Calculated properties

Calculations on La$_{2}$Si$_{3}$O$_{9}$ [P6$_{3}$/m] with PBE+D3 yield a volume of 14.8 Å³ per atom.
Calculations on Bi$_{2}$CdS$_{4}$ [I$\bar{4}$2d] (under an applied pressure of 6 GPa) with PBE yield a volume of 20.9 Å³ per atom.
Calculations on TaNbO$_{5}$ [Pm] (+1.5% equibiaxial strain in (001)) with MACE-MPA-0 (machine-learned potential) (remark: doubtful) yield an energy relative to the unstrained cell of 8.245 meV/atom and a mean in-plane stress, positive in tension of 5.987 GPa.
With r²SCAN, we obtain for a nanosheet of ordered PbSe$_{0.5}$S$_{0.5}$ (remark: doubtful: it includes the strain energy of another functional's geometry) an energy of formation of -0.58 eV per atom.
With HSE06@PBE, we obtain for LuGaYN$_{3}$ [Imm2] (under an applied pressure of 9 GPa) a theoretical smallest direct gap of 2.902 eV.
Calculations on CdZn$_{5}$O$_{6}$ [Cm] with r²SCAN yield a volume of 12.5 Å³ per atom.
Calculations on TaNbO4 [P21/c] (+1.5% uniaxial strain along [100]) with r²SCAN yield a longest distance from O to its first shell of neighbours of 2.106 Å and a mean transverse strain of -0.586 %.
With LDA, we obtain for As$_{3}$Se$_{2}$S [P$\bar{3}$m1] a density of states within about 0.2 eV of the Fermi level of 0.549 states/eV per atom.
With PBEsol, we obtain for GeSi2 [P-3m1] (+2% biaxial strain in the (0001) plane) a theoretical smallest direct gap of 0.743 eV.
Calculations on a nanosheet of BAs (boron arsenide) with PBEsol yield an ionization potential of 4.97 eV.
Calculations on wurtzite magnesium telluride [P6$_{3}$mc] (-3% equibiaxial strain in (10$\bar{1}$0)) with GW (G0W0 from PBEsol) yield a theoretical smallest direct gap of 3.488 eV. Measurements on unstrained MgTe (β, wurtzite, P63mc) find a band gap of 3.49 eV (direct).
Calculations on InGa$_{4}$YN$_{6}$ [P3m1] with GLLB-SC yield a hole mass (harmonic mean over directions) of 0.690 m_e.
Calculations on Be3CdS2Te2 [R3m] (on the lattice of Be3ZnS2Te2) with MACE-MPA-0 (machine-learned potential) yield a shear modulus (Hill average) of 27.16 GPa, a Young's modulus (Hill average) of 72.57 GPa, an elastic constant C11 of 112.4 GPa, an elastic constant C12 of 55.29 GPa, an elastic constant C13 of 47.23 GPa and an elastic constant C33 of 140.2 GPa.
Calculations on a sheet of ZrSe2 with PBE yield an electron affinity of 5.10 eV.
Calculations on Ge$_{2}$SnTiO$_{6}$ [P4/mmm] with PBE yield an energy of formation of -1.47 eV per atom.
Calculations on Sn$_{5}$S$_{2}$Se$_{2}$Te [R$\bar{3}$m] with PW91 (remark: doubtful: it includes the strain energy of another functional's geometry) yield an energy of formation of -0.46 eV per atom.